Calculated properties

We ran PET-OMAD-S (machine-learned potential) on monoclinic Ti4MoAl3 in Cm (-3% biaxial strain in the (100) plane, other dimensions held) and found that its energy relative to the unstrained cell is 27.02 meV/atom and its mean in-plane stress, positive in tension is -9.746 GPa.
We ran GFN1-xTB (tight binding) on monoclinic ZrTi5N6 in C2/m (+2.4% uniaxial strain along [100], other dimensions held) and found that its energy relative to the unstrained cell is 6.781 meV/atom and its uniaxial stress, positive in tension is 8.486 GPa.
We ran SevenNet-0+D3(BJ) (machine-learned potential) on tetragonal ordered Cd0.5Hg0.5Te in P-4m2 (+2% biaxial strain in the (100) plane) and found that its energy relative to the unstrained cell is 4.024 meV/atom and its mean in-plane stress, positive in tension is 0.883 GPa.
We ran MACE-MPA-0 (machine-learned potential) on 14H-SiC (+0.8% biaxial strain in the (0001) plane) and found that its energy relative to the unstrained cell is 2.393 meV/atom and its mean in-plane stress, positive in tension is 4.487 GPa.
We ran DFT-PBEsol on hexagonal SiO2 in P6222 (+0.75% shear strain between [1-100] and [11-20]) and found that its energy relative to the unstrained cell is 0.133 meV/atom and its shear stress is 0.414 GPa.
We ran PET-OMat-S (machine-learned potential) on hexagonal TiMoN2 in P-6 (-0.5% uniaxial strain along [1-100]) and found that its energy relative to the unstrained cell is 0.225 meV/atom and its uniaxial stress, positive in tension is -1.529 GPa.
We ran MACE-MPA-0 (machine-learned potential) on monoclinic TaNbCN in Cm (-3.6% uniaxial strain along [010]) and found that its energy relative to the unstrained cell is 21.02 meV/atom and its uniaxial stress, positive in tension is -16.95 GPa.
We ran optB88-vdW on rhombohedral PbSiP2 in R3m (-0.8% biaxial strain in the (0001) plane) and found that its energy relative to the unstrained cell is 1.295 meV/atom and its mean in-plane stress, positive in tension is -0.973 GPa.
We ran DFT-PBE on a sheet of SnGeO4 (-1.6% uniaxial strain along a shortest lattice vector) and found that its energy relative to the unstrained cell is 2.962 meV/atom and its uniaxial stress, positive in tension is -2.059 N/m.
When orthorhombic TiSi2O6 in C222 (-2% biaxial strain in the (001) plane) is calculated with DFT-PBE, the energy relative to the unstrained cell is 4.624 meV/atom and the mean in-plane stress, positive in tension is -2.166 GPa.
We ran DFT-PBE on tetragonal Ir5Sn7 in I4mm (+1.5% uniaxial strain along [001]) and found that its energy relative to the unstrained cell is 2.262 meV/atom and its uniaxial stress, positive in tension is 2.534 GPa.
When monoclinic TiSiO4 in P2 (+2.25% uniaxial strain along [010], other dimensions held) is calculated with SevenNet-0 (machine-learned potential), the energy relative to the unstrained cell is 2.914 meV/atom and the uniaxial stress, positive in tension is 2.540 GPa.
When trigonal ordered Mg0.25Zn0.75S in P3m1 (+1.5% biaxial strain in the (0001) plane, other dimensions held) is calculated with DFT-PBE, the energy relative to the unstrained cell is 4.064 meV/atom and the mean in-plane stress, positive in tension is 2.005 GPa.
When tetragonal LaAlO3 in I4/mcm (+2% uniaxial strain along [001]) is calculated with DFT-PBE, the energy relative to the unstrained cell is 3.254 meV/atom and the uniaxial stress, positive in tension is 4.668 GPa.
When cubic CoAl3 in Pm-3m (+1.2% uniaxial strain along [111]) is calculated with SevenNet-l3i5 (machine-learned potential), the energy relative to the unstrained cell is 0.787 meV/atom and the uniaxial stress, positive in tension is 1.541 GPa.
When trigonal AgCu in P3m1 (-1.5% biaxial strain in the (11-20) plane) is calculated with DFT-r2SCAN (remark: doubtful), the energy relative to the unstrained cell is 3.311 meV/atom.
We ran GFN1-xTB (tight binding) on rhombohedral ordered In0.8Al0.2P in R3m (-3% biaxial strain in the (0001) plane) and found that its energy relative to the unstrained cell is 18.62 meV/atom and its mean in-plane stress, positive in tension is -3.988 GPa.
We ran PET-MAD-S 1.6 (machine-learned potential) on orthorhombic PdNiSi2 in Pmn21 (-3% biaxial strain in the (100) plane) and found that its energy relative to the unstrained cell is 12.53 meV/atom and its mean in-plane stress, positive in tension is -4.817 GPa.
When tetragonal ordered Hf0.25Zr0.75O2 in I-42m (+2% uniaxial strain along [110]) is calculated with PET-MAD-S 1.6 (machine-learned potential), the energy relative to the unstrained cell is 3.600 meV/atom and the uniaxial stress, positive in tension is 4.962 GPa.
We ran SCAN on monoclinic ordered Sn0.25Ge0.75Te in Cm (+1.2% biaxial strain in the (001) plane) and found that its energy relative to the unstrained cell is 1.443 meV/atom and its mean in-plane stress, positive in tension is 0.688 GPa.
When orthorhombic Ru5Pt3 in Pmm2 (+2% uniaxial strain along [100], other dimensions held) is calculated with PET-OMAD-S (machine-learned potential), the energy relative to the unstrained cell is 8.073 meV/atom and the uniaxial stress, positive in tension is 8.988 GPa.
We ran SevenNet-l3i5 (machine-learned potential) on orthorhombic ordered Cd0.8Hg0.2Te in Imm2 (+1% uniaxial strain along [100]) and found that its energy relative to the unstrained cell is 0.371 meV/atom and its uniaxial stress, positive in tension is 0.325 GPa.
We ran optB86b-vdW on orthorhombic ordered Si0.5Sn0.5 in Pmma (-2.4% biaxial strain in the (001) plane) and found that its energy relative to the unstrained cell is 10.15 meV/atom and its mean in-plane stress, positive in tension is -2.566 GPa.
When cubic BaSrTi2O6 in Fm-3m (+4.5% biaxial strain in the (001) plane) is calculated with DFT-PBE, the energy relative to the unstrained cell is 44.79 meV/atom and the mean in-plane stress, positive in tension is 11.83 GPa.
We ran PET-MAD-S 1.6 (machine-learned potential) on rhombohedral ScInB2O6 in R-3 (-1.2% uniaxial strain along [1-100]) and found that its energy relative to the unstrained cell is 1.098 meV/atom and its uniaxial stress, positive in tension is -2.837 GPa.
When GeSb2Te4 in R-3m (+1% uniaxial strain along [1-100]) is calculated with DFT-PBEsol, the energy relative to the unstrained cell is 0.271 meV/atom and the uniaxial stress, positive in tension is 0.276 GPa.
We ran SevenNet-l3i5+D3(BJ) (machine-learned potential) on Bi2Sb4SeTe8 in Cm (+4.5% biaxial strain in the (100) plane, other dimensions held) and found that its energy relative to the unstrained cell is 25.65 meV/atom and its mean in-plane stress, positive in tension is 2.431 GPa.
When cubic ordered Ge0.125Si0.875 in P-43m (-3.6% biaxial strain in the (001) plane) is calculated with DFT-PBEsol, the energy relative to the unstrained cell is 28.20 meV/atom and the mean in-plane stress, positive in tension is -6.230 GPa.
When monoclinic CuGaSiO4 in Cc (+0.5% biaxial strain in the (001) plane) is calculated with DFT-r2SCAN, the energy relative to the unstrained cell is 0.319 meV/atom and the mean in-plane stress, positive in tension is 0.894 GPa.
When Co3O4 in Fd-3m (+4.5% biaxial strain in the (001) plane, other dimensions held) is calculated with DFT-PBE (remark: doubtful), the energy relative to the unstrained cell is 48.54 meV/atom and the mean in-plane stress, positive in tension is 17.41 GPa.
We ran MACE-MPA-0+D3(BJ) (machine-learned potential) on trigonal ordered BiTe0.5Se0.5 in P3m1 (+0.75% biaxial strain in the (0001) plane) and found that its energy relative to the unstrained cell is 0.638 meV/atom and its mean in-plane stress, positive in tension is 0.428 GPa.
We ran PET-MAD-S 1.6 (machine-learned potential) on cubic Ni2AgSn in Fm-3m (+1.5% uniaxial strain along [111]) and found that its energy relative to the unstrained cell is 1.488 meV/atom and its uniaxial stress, positive in tension is 2.131 GPa.